Computed values

Compound & Case & Theory & Remark & Result \\
\hline
glassy SiO$_2$ & one Ne atom, passing through a ring of 9 Si and 9 O at one periodic cell's bottleneck, centred 2.62 Å from the nearest atom of the undisturbed structure, closest contact 2.69 Å between Ne of the gas and O of the glass & PBE0-D3(BJ) on r2SCAN+rVV10 geometries & not checked against measurements; a learned potential made the glass & E$_a$ for permeation (highest transition state on the easiest route through the glass vs. the free gas) 0.02 eV; diffusion barrier (highest point on the lowest-barrier path through the glass, relative to the lowest-energy site) 0.08 eV \\
porous carbon-doped oxide (SiCOH) with a methyl-to-silicon ratio of 2:3 (Si$_{27}$C$_{18}$O$_{45}$H$_{54}$ supercell) & one CO2 molecule, diffusion bottleneck in a single cell, its center 2.25 Å from the closest atom of the guest-free glass, closest contact d(O–H) = 2.63 Å & rev-vdW-DF2 on r2SCAN+rVV10 geometries & not checked against measurements; the glass is a bond-switching model; the gas only turns or shifts at the saddle; the top is approximate, as no saddle converged & E$_a$ for permeation (highest transition state on the easiest route through the glass vs. the free gas) -0.14 eV; diffusion barrier (highest point on the lowest-barrier path through the glass, relative to the lowest-energy site) 0.22 eV \\
glassy Si$_4$O$_5$N$_2$ & one HF molecule, in the ring of 6 Si, 1 N and 5 O forming one cell's limiting constriction, whose centre lies 2.11 Å from the nearest atom of the undistorted network, shortest contact 1.55 Å for H···O & r2SCAN+rVV10 & not checked against measurements; a learned potential made the glass; for the intact gas, which may also react with the glass & E$_a$ for permeation (highest transition state on the easiest route through the glass vs. the free gas) 0.45 eV; diffusion barrier (highest point on the lowest-barrier path through the glass, relative to the lowest-energy site) 1.04 eV; zero-point vibrational energy correction to the permeation barrier height 0.09 eV \\
glassy Si$_3$N$_4$ & one Ar atom & rev-vdW-DF2 on r2SCAN+rVV10 geometries & not checked against measurements; a learned potential made the glass; in some cells a lower path may be missing, or the gas only turns or shifts at the saddle, or counted from a lower form of the glass & gas permeation barrier, taken as the maximum insertion energy along the easiest path through the glass with respect to the free gas (median of 5 supercells) 6.99 eV; activation energy for diffusion, from the most stable site to the top of the easiest path through the glass (median of 5 cells) 5.76 eV \\
Si$_{32}$P$_4$O$_{74}$ model of phosphosilicate glass with one phosphorus atom per eight silicon atoms & one CO molecule, diffusion bottleneck in a single cell, its center 2.24 Å from the closest atom of the guest-free glass, closest contact d(C–O) = 2.58 Å & r2SCAN+rVV10 & not checked against measurements; the glass is a bond-switching model; what the saddle joins is unconfirmed; the top is approximate, as no saddle converged & E$_a$ for permeation (highest transition state on the easiest route through the glass vs. the free gas) 0.71 eV; diffusion barrier (highest point on the lowest-barrier path through the glass, relative to the lowest-energy site) 0.99 eV; zero-point vibrational energy correction to the permeation barrier height 0.06 eV \\
glassy Si$_2$N$_2$O & one triplet O2 molecule, bottleneck in one amorphous cell, ringed by 5 Si, 4 N and 1 O atoms, centred 1.9 Å from the closest atom of the unperturbed matrix, shortest contact d(O–O) = 2.20 Å & PBE0-D3(BJ) on r2SCAN+rVV10 geometries & not checked against measurements; a learned potential made the glass; the search can miss sites where the gas takes an electron or reacts; for the intact gas, which may also react with the glass; the gas is partly an ion, which semilocal DFT favours & E$_a$ for permeation (highest transition state on the easiest route through the glass vs. the free gas) 3.94 eV; diffusion barrier (highest point on the lowest-barrier path through the glass, relative to the lowest-energy site) 3.80 eV \\
Si$_{32}$C$_{16}$O$_{48}$H$_{32}$ model of organosilicate glass (SiCOH) in which one bridge in four is CH$_2$ & one triplet O2 molecule, diffusion bottleneck in a single cell, its center 1.78 Å from the closest atom of the guest-free glass, closest contact d(O–H) = 2.22 Å & r2SCAN+rVV10 & not checked against measurements; the glass is a bond-switching model; the search can miss sites where the gas takes an electron or reacts & E$_a$ for permeation (highest transition state on the easiest route through the glass vs. the free gas) 0.03 eV; diffusion barrier (highest point on the lowest-barrier path through the glass, relative to the lowest-energy site) 0.28 eV; zero-point vibrational energy correction to the permeation barrier height 0.03 eV \\
glassy HfSiO$_4$ & one He atom, in the ring of 3 Hf, 4 Si and 7 O forming one cell's limiting constriction, whose centre lies 1.92 Å from the nearest atom of the undistorted network, shortest contact 2.16 Å for He···O & r2SCAN on r2SCAN+rVV10 geometries & not checked against measurements; a learned potential made the glass & E$_a$ for permeation (highest transition state on the easiest route through the glass vs. the free gas) 0.76 eV; diffusion barrier (highest point on the lowest-barrier path through the glass, relative to the lowest-energy site) 0.77 eV \\
Si$_{42}$C$_{10}$O$_{64}$ model of amorphous silicon oxycarbide containing 9 at.% carbon and no hydrogen & one N2 molecule, in the ring of 6 Si, 1 C and 5 O forming one cell's limiting constriction, whose centre lies 1.73 Å from the nearest atom of the undistorted network, shortest contact 2.29 Å for N···O & PBE0-D3(BJ) on r2SCAN+rVV10 geometries & not checked against measurements; the glass is a bond-switching model; for the intact gas, which may also react with the glass & E$_a$ for permeation (highest transition state on the easiest route through the glass vs. the free gas) 2.85 eV; diffusion barrier (highest point on the lowest-barrier path through the glass, relative to the lowest-energy site) 3.18 eV \\
hydrogenated amorphous silicon nitride (SiN:H) with 20% H (modelled as Si44N62H26) & one H2O molecule, at one cell's bottleneck, in a ring of 9 Si and 9 N atoms, centred 1.7 Å from the nearest atom of the undisturbed glass, closest contact H to H 1.36 Å & r2SCAN on r2SCAN+rVV10 geometries & not checked against measurements; the glass is a bond-switching model; for the intact gas, which may also react with the glass & E$_a$ for permeation (highest transition state on the easiest route through the glass vs. the free gas) 0.44 eV; diffusion barrier (highest point on the lowest-barrier path through the glass, relative to the lowest-energy site) 0.94 eV \\
hydrogenated amorphous silicon carbon nitride (SiCN:H) with 21 at.% H (model composition Si$_{46}$N$_{32}$C$_{26}$H$_{28}$) & one Ne atom & rev-vdW-DF2 on r2SCAN+rVV10 geometries & not checked against measurements; the glass is a bond-switching model; in some cells the top is approximate, as no saddle converged & gas permeation barrier, taken as the maximum insertion energy along the easiest path through the glass with respect to the free gas (median of 5 supercells) 1.22 eV \\
amorphous HfO2 & one Ne atom, at one cell's bottleneck, centred 1.56 Å from the nearest atom of the undisturbed glass, closest contact Ne to O 2.21 Å & rev-vdW-DF2 on r2SCAN+rVV10 geometries & not checked against measurements; a learned potential made the glass; bonds of the glass change; the gas only turns or shifts at the saddle & E$_a$ for permeation (highest transition state on the easiest route through the glass vs. the free gas) 2.76 eV \\
amorphous sp²-bonded BN & one Ar atom, at one cell's bottleneck, in a ring of 9 B and 9 N atoms, centred 2.13 Å from the nearest atom of the undisturbed glass, closest contact Ar to N 2.53 Å & rev-vdW-DF2 on r2SCAN+rVV10 geometries & not checked against measurements; the glass is a bond-switching model; bonds of the glass change & E$_a$ for permeation (highest transition state on the easiest route through the glass vs. the free gas) 1.52 eV \\
SiO$_2$ glass with six Si atoms per OH group (represented by Si$_{36}$O$_{75}$H$_6$) & one CH4 molecule, diffusion bottleneck in a single cell, its center 0.54 Å from the closest atom of the guest-free glass, closest contact d(H–O) = 2.27 Å & PBE0-D3(BJ) on r2SCAN+rVV10 geometries & not checked against measurements; the glass is a bond-switching model & E$_a$ for permeation (highest transition state on the easiest route through the glass vs. the free gas) 0.90 eV; diffusion barrier (highest point on the lowest-barrier path through the glass, relative to the lowest-energy site) 1.15 eV \\
Si$_{40}$O$_{40}$N$_{18}$C$_{10}$H$_{14}$ model of amorphous SiOCN with 11 at.% hydrogen & one triplet O2 molecule & rev-vdW-DF2 on r2SCAN+rVV10 geometries & not checked against measurements; the glass is a bond-switching model; the search can miss sites where the gas takes an electron or reacts; in some cells the barrier is only a lower bound for its path & gas permeation barrier, taken as the maximum insertion energy along the easiest path through the glass with respect to the free gas (median of 5 supercells) 0.57 eV; activation energy for diffusion, from the most stable site to the top of the easiest path through the glass (median of 5 cells) 0.87 eV \\
B-doped silica glass with B/Si = 4/15 (simulated as Si$_{30}$B$_8$O$_{72}$) & one H2 molecule, passing through a ring of 7 Si and 7 O at one periodic cell's bottleneck, centred 2.06 Å from the nearest atom of the undisturbed structure, closest contact 2.16 Å between H of the gas and O of the glass & r2SCAN on r2SCAN+rVV10 geometries & not checked against measurements; the glass is a bond-switching model & E$_a$ for permeation (highest transition state on the easiest route through the glass vs. the free gas) 0.43 eV; diffusion barrier (highest point on the lowest-barrier path through the glass, relative to the lowest-energy site) 0.48 eV \\
7 at.% F-doped silica glass (SiOF) modeled as Si$_{36}$F$_8$O$_{68}$ & one Xe atom, diffusion bottleneck in a single cell, its center 2.28 Å from the closest atom of the guest-free glass, closest contact d(Xe–O) = 3.02 Å & PBE0-D3(BJ) on r2SCAN+rVV10 geometries & not checked against measurements; the glass is a bond-switching model & E$_a$ for permeation (highest transition state on the easiest route through the glass vs. the free gas) 0.83 eV; diffusion barrier (highest point on the lowest-barrier path through the glass, relative to the lowest-energy site) 1.26 eV \\
carbon-doped oxide (SiCOH) with one CH3 for every three Si (amorphous Si$_{30}$C$_{10}$O$_{55}$H$_{30}$ model) & one CO molecule, diffusion bottleneck in a single cell, Si12O12 ring, centred 1.68 Å from the closest atom of the pristine glass, closest contact O···H at 2.33 Å & r2SCAN on r2SCAN+rVV10 geometries & not checked against measurements; the glass is a bond-switching model & E$_a$ for permeation (highest transition state on the easiest route through the glass vs. the free gas) 0.51 eV; diffusion barrier (highest point on the lowest-barrier path through the glass, relative to the lowest-energy site) 0.58 eV \\
hydrogenated amorphous silicon, with 10% H (modelled as H12Si108) & one H2 molecule, at one cell's bottleneck, in a ring of 12 Si atoms, centred 1.46 Å from the nearest atom of the undisturbed glass, closest contact H to H 1.70 Å & r2SCAN+rVV10 & not checked against measurements; a learned potential made the glass; for the intact gas, which may also react with the glass & E$_a$ for permeation (highest transition state on the easiest route through the glass vs. the free gas) 1.03 eV; diffusion barrier (highest point on the lowest-barrier path through the glass, relative to the lowest-energy site) 1.02 eV; zero-point vibrational energy correction to the permeation barrier height 0.12 eV \\
organosilicate glass (SiCOH) with CH3/Si = 1 (Si$_{22}$C$_{22}$O$_{33}$H$_{66}$ model) & one Ne atom, diffusion bottleneck in a single cell, its center 1.44 Å from the closest atom of the guest-free glass, closest contact d(Ne–H) = 2.37 Å & PBE0-D3(BJ) on r2SCAN+rVV10 geometries & not checked against measurements; the glass is a bond-switching model & E$_a$ for permeation (highest transition state on the easiest route through the glass vs. the free gas) 0.30 eV; diffusion barrier (highest point on the lowest-barrier path through the glass, relative to the lowest-energy site) 0.36 eV \\
borophosphosilicate glass with a 3:2:14 molar ratio of boron to phosphorus to silicon (model composition Si$_{28}$B$_6$P$_4$O$_{75}$) & one Xe atom, one cell's bottleneck, 7 Si/1 B/3 P/11 O ring, center 2.22 Å from nearest pristine-glass atom, min. contact 2.84 Å (Xe–O) & PBE0-D3(BJ) on r2SCAN+rVV10 geometries & not checked against measurements; the glass is a bond-switching model & E$_a$ for permeation (highest transition state on the easiest route through the glass vs. the free gas) 1.56 eV; diffusion barrier (highest point on the lowest-barrier path through the glass, relative to the lowest-energy site) 1.68 eV \\
hydrogenated amorphous carbon (a-C:H) with 36% H (modelled as C96H54) & one NH3 molecule, at one cell's bottleneck, in a ring of 26 C atoms, centred 1.48 Å from the nearest atom of the undisturbed glass, closest contact N to H 1.78 Å & rev-vdW-DF2 on r2SCAN+rVV10 geometries & not checked against measurements; the glass is a bond-switching model; for the intact gas, which may also react with the glass & E$_a$ for permeation (highest transition state on the easiest route through the glass vs. the free gas) 2.48 eV; diffusion barrier (highest point on the lowest-barrier path through the glass, relative to the lowest-energy site) 2.93 eV \\
glassy Al$_2$O$_3$ & one N2 molecule, diffusion bottleneck in a single cell, its center 1.42 Å from the closest atom of the guest-free glass, closest contact d(N–Al) = 1.99 Å & r2SCAN+rVV10 & not checked against measurements; a learned potential made the glass; bonds of the glass change; for the intact gas, which may also react with the glass; one of the path's saddles is unconfirmed, so the barrier may be too low; a lower path may be missing & E$_a$ for permeation (highest transition state on the easiest route through the glass vs. the free gas) 4.38 eV; diffusion barrier (highest point on the lowest-barrier path through the glass, relative to the lowest-energy site) 2.99 eV; zero-point vibrational energy correction to the permeation barrier height 0.10 eV \\
glassy Ta$_2$O$_5$ & one Ar atom, passing through a ring of 5 Ta and 5 O at one periodic cell's bottleneck, centred 1.35 Å from the nearest atom of the undisturbed structure, closest contact 2.48 Å between Ar of the gas and O of the glass & PBE0-D3(BJ) on r2SCAN+rVV10 geometries & not checked against measurements; a learned potential made the glass; bonds of the glass change & E$_a$ for permeation (highest transition state on the easiest route through the glass vs. the free gas) 3.83 eV; diffusion barrier (highest point on the lowest-barrier path through the glass, relative to the lowest-energy site) 4.12 eV \\
hydrogenated amorphous silicon carbon nitride (SiCN:H) with 39 at.% H (model composition Si$_{36}$N$_{22}$C$_{28}$H$_{54}$) & one NH3 molecule & r2SCAN on r2SCAN+rVV10 geometries & not checked against measurements; the glass is a bond-switching model; in some cells a lower path may be missing & gas permeation barrier, taken as the maximum insertion energy along the easiest path through the glass with respect to the free gas (median of 5 supercells) 0.45 eV; activation energy for diffusion, from the most stable site to the top of the easiest path through the glass (median of 5 cells) 0.88 eV \\
Si$_{28}$B$_{24}$N$_{54}$C$_8$H$_{10}$ model of amorphous SiBCN with 8 at.% hydrogen & one CO2 molecule, in the ring of 7 Si, 4 B, 1 C and 10 N atoms forming one cell's bottleneck, centered 2.17 Å from the closest atom of the undeformed glass, with a closest contact of 2.05 Å between O and H & PBE0-D3(BJ) on r2SCAN+rVV10 geometries & not checked against measurements; the glass is a bond-switching model; for the intact gas, which may also react with the glass & E$_a$ for permeation (highest transition state on the easiest route through the glass vs. the free gas) 0.78 eV; diffusion barrier (highest point on the lowest-barrier path through the glass, relative to the lowest-energy site) 1.31 eV \\
amorphous Si$_{40}$C$_{44}$H$_{60}$ (SiC:H, [H] = 42 at.%) & one CO2 molecule, diffusion bottleneck in a single cell, Si9C9 ring, centred 1.19 Å from the closest atom of the pristine glass, closest contact C···H at 1.90 Å & r2SCAN+rVV10 & not checked against measurements; the glass is a bond-switching model; for the intact gas, which may also react with the glass & E$_a$ for permeation (highest transition state on the easiest route through the glass vs. the free gas) 2.14 eV; diffusion barrier (highest point on the lowest-barrier path through the glass, relative to the lowest-energy site) 2.01 eV; zero-point vibrational energy correction to the permeation barrier height 0.04 eV \\